TaMo (Cmmm)
functional: PBE
volume: 16.9 Å³ per atom

TiZrS4 (P-6m2, No. 187)
functional: LDA
calculated electronic band gap: 0.00 eV

Ti2SrPbO6 (P4mm, No. 99), with the lattice vectors of BaSrTi2O6
functional: PBEsol
minimum optical phonon frequency ω_min at the Γ point (imaginary modes negative): -104.1 cm^-1
⟨ε∞⟩: 6.905
directionally averaged long-wavelength refractive index: 2.628
ne − no: -0.129
expt.: Pb0.5Sr0.5TiO3 (alloy): refractive index = 2.27 (film, at 532 nm)

WSnO5 (Pmc21, No. 26), [001] axis strained uniaxially by -2%
functional: PBEsol
static dielectric constant: 8.9

ErMn2F8 (I-42m)
functional: PBE+U
remark: 4f levels left out
calculated gap between occupied and unoccupied bands at the sampled k-points (may overestimate the band gap, reported as 0 below 0.1 eV): 0.00 eV

TiBaO2S (P4/mmm, No. 123), at 2.5 gigapascals
functional: PBEsol
cell parameter a: 4.063 Å
lattice constant c: 4.717 Å
volumetric mass density: 5.314 g cm⁻³
avg. NN distance rNN: 2.265 Å
minimum first-shell coordination distance d_min of O: 2.032 Å
longest O–neighbour distance in the first coordination sphere: 2.032 Å

Ge2SSe3 (P3m1, No. 156)
functional: LDA
C33: 31.29 GPa
C44: 10.38 GPa

Al2AsSb (P3m1, No. 156)
functional: GW (G0W0@LDA)
calculated Eg (direct): 0.670 eV